LAK on r2SCAN geometries gives an O atom (bonded to 1 In and 3 Zn at 1.96 to 2.14 Å) in a-InGaZnO₄ at a low density of 5.24 g/cm³ (defect-free, quenched sample 4) (remark: such values missed their lab check; a learned potential made the glass) a quadrupole coupling C_Q of ¹⁷O of 2.07 MHz.